Calculated properties

| compound | space group | system | functional | remark | result |
|---|---|---|---|---|---|
| pristine Ir(111) | - | band of the scissor of CH2 bonded to C and Zn (one mode per cell) at the reacting site after the step ZnEt2 → ZnEt* + Et*, A_cell = 1.0 nm² | r²SCAN+rVV10 | such values missed their lab check in r2SCAN+rVV10; noisy force constants; the product may have lower forms | harmonic wavenumber 1435 cm-1 |
| subsurface interstitial N under the Si-terminated C49-TiSi2(021) surface | - | axes a < c < b, the most weakly bound atom of an adsorbed layer of 9.8 N atoms/nm² (8 per cell), with the others left on the surface, most stable site 2.37 to 4.73 Å deep | rev-vdW-DF2 | the real surface would probably be partly covered by its own adatoms; the layer reconstructs the surface, and other reconstructions may be lower | vibrational frequency of N in the fixed host (lowest of three modes) 394 cm⁻¹; vibrational frequency of N in the fixed host (middle of three modes) 538 cm⁻¹; vibrational frequency of N in the fixed host (highest of three modes) 687 cm⁻¹ |
| OsAl | Pm-3m | Ni migration by the vacancy mechanism, on Os's site, paired with a vacancy of Os | optB86b-vdW on r²SCAN geometries | the same calculation in r2SCAN missed its lab check; an upper bound | activation energy of diffusion at a fixed vacancy concentration 2.77 eV |
| diamond cubic Si | Fd-3m | W on Si's site, charge -1, spin 1/2, about D2d symmetry, nucleus: Si with 4 Si at 2.35 to 2.36 Å, 3.87 Å from the atom with the most spin, mean of 4 alike | HSE06 | the isotropic part lacks core polarization | principal ²⁹Si hyperfine value (smallest in size) -39.1 MHz; principal ²⁹Si hyperfine value (middle in size) -39.2 MHz; principal ²⁹Si hyperfine value (largest in size) -45.6 MHz |